Simulation summary

formula  symmetry  case  theory  remark  result  measured
Ag2GeS3  Cmc21  -  MS-B86bl  doubtful: it includes the strain energy of another functional's geometry  heat of formation -0.14 eV atom⁻¹  formation enthalpy -198 kJ/mol (298 K, EMF)
Ag3Rh3Cu6Al4  Cm  -  DFT (r2SCAN)  -  lowest q = 0 optical phonon frequency ν_opt (minus sign if imaginary) 50.33 1/cm  -
C22H8S6  P-1  pressurized to 0.5 GPa  r²SCAN+D3(BJ)  -  lowest q = 0 optical phonon frequency ν_opt (minus sign if imaginary) 29.71 1/cm  -
Pt4Cu3  I4/mmm  -  PET-MAD-S 1.6 (machine-learned potential)  -  compression modulus 199 GPa  -
UCo2Ni2Sn  Imm2  -  MACE-MPA-0 (machine-learned potential)  -  atomic volume 14.5 Å³/atom  -
Ta4InGa  C2/m  +2% biaxial strain parallel to (001)  CHGNet 0.3.0 (machine-learned potential)  doubtful: it relaxed to a cell whose proportions differ from the given one's by over 8%  E_strain 3.980 meV per atom; ⟨σ_∥⟩ (tension positive) 1.737 GPa  -
CuNi2AuIn2  Cmmm  -  DFT-LDA  doubtful: it includes the strain energy of another functional's geometry  heat of formation -0.02 eV atom⁻¹  -
Hf3Cr2C4N  R3m  -  MACE-MPA-0 (machine-learned potential)  without LO-TO splitting  highest phonon wavenumber at q = 0 (without LO–TO splitting) 659 1/cm  -